Simulation summary

Task: estimate the HSE06 result for model 2 of the a-SiO$_2$/a-InGaZnO$_4$ interface with a nearby O vacancy and added N (1.2 Å into the a-InGaZnO$_4$ from interface 1) (remark: one site in one model; the defect moves or rebonds away from this site; its depth differs with its charge; this method missed its lab check).
Answer: Fermi contact coupling of 14N at the atom carrying the most spin, charge state +4 41.9 MHz

Q: What does HSE06 give for substitutional N on an O site near the amorphous HfO$_2$/amorphous InGaZn$_4$O$_7$ interface (0.8 Å deep in the a-InGaZn$_4$O$_7$ layer measured from interface 2, bonded to 1 Hf, 1 In and 2 Zn) (remark: one site in one model; this method missed its lab check)?
A: The Fermi contact coupling of 14N at the atom carrying the most spin, charge state +4 is 36.5 MHz.

Q: What does HSE06 give for a Ga vacancy near the interface of pseudomorphic Al0.25Ga0.75N on GaN(0001) (4.2 Å into the GaN from interface 2, the N face, (000-1), of GaN against Al0.25Ga0.75N, at a site bonded to 4 N) (remark: one site in one model; the defect moves or rebonds away from this site; this method missed its lab check)?
A: The Fermi contact coupling of 14N at the atom carrying the most spin, charge state +4 is 62.3 MHz.

Task: estimate the HSE06 result for N_O near the SiO$_2$/Al$_{0.25}$Ga$_{0.75}$N polar-face interfaces (a-SiO$_2$/Al$_{0.25}$Ga$_{0.75}$N(000$\bar{1}$) N-face, interface 2, 2.5 Å into the a-SiO$_2$, site bonded to 2 Si) (remark: one site in one model; this method missed its lab check).
Answer: Fermi contact coupling of 14N at the atom carrying the most spin, charge state 0 35.0 MHz

Task: estimate the HSE06 result for a regular Si-Si bond with added N near the interface of Si4O5N2 on Si(001) (1.0 Å into the Si from interface 1) (remark: one site in one model; this method missed its lab check).
Answer: Fermi contact coupling of 14N at the atom carrying the most spin, charge state 0 12.8 MHz

Q: What does HSE06 give for an O vacancy with added NH near the interface of monoclinic HfO2(001) on amorphous SiO2 (6.2 Å into the amorphous SiO2 from interface 1) (remark: one site in one model; this method missed its lab check)?
A: The Fermi contact coupling of 14N at the atom carrying the most spin, charge state +1 is 30.9 MHz.

Q: What does HSE06 give for V_Ga near the Al$_2$SiO$_5$/(0001)-oriented GaN interface (d = 3.5 Å from interface 1 into GaN, (0001) Ga-face of GaN abutting Al$_2$SiO$_5$, NN: 4 N) (remark: one site in one model; this method missed its lab check)?
A: The Fermi contact coupling of 14N at the atom carrying the most spin, charge state -2 is 38.7 MHz.

Q: What does HSE06+D3(BJ) give for an S vacancy with added N near the interface of amorphous HfO2 on monolayer MoS2 (1.5 Å into the monolayer MoS2 from interface 1) (remark: one site in one model; this method missed its lab check)?
A: The Fermi contact coupling of 14N at the atom carrying the most spin, charge state 0 is 36.9 MHz.

Q: What does HSE06 give for a Ga dangling bond with N_3 back-bonding and an added Cl, near the SiO$_2$/GaN interface on the polar faces (interface 1 (SiO$_2$ on Ga-polar GaN(0001)), 0.6 Å into the GaN) (remark: one site in one model; the passivant also bonds to other atoms; this method missed its lab check)?
A: The Fermi contact coupling of 14N at the atom carrying the most spin, charge state +1 is 33.7 MHz.

Task: estimate the HSE06+D3(BJ) result for a V_S–N complex near the a-HfO$_2$/1L-WS$_2$ interface (1.5 Å from interface 1, on the WS$_2$ monolayer side) (remark: one site in one model; this method missed its lab check).
Answer: Fermi contact coupling of 14N at the atom carrying the most spin, charge state 0 35.6 MHz

Q: What does HSE06 give for the N-decorated V_O near the interface between the (100) face of orthorhombic Hf$_{0.5}$Zr$_{0.5}$O$_2$ and amorphous Al$_2$O$_3$ (0.0 Å into the a-Al$_2$O$_3$ from interface 1) (remark: one site in one model; this method missed its lab check)?
A: The Fermi contact coupling of 14N at the atom carrying the most spin, charge state 0 is 23.9 MHz.

Task: estimate the HSE06 result for N on O's site with added H near the interface of amorphous HfO2 on amorphous In3GaZn2O8 (0.5 Å into the amorphous In3GaZn2O8 from interface 1) (remark: one site in one model; the passivant doesn't stay bonded at the defect; this method missed its lab check).
Answer: Fermi contact coupling of 14N at the atom carrying the most spin, charge state +1 26.9 MHz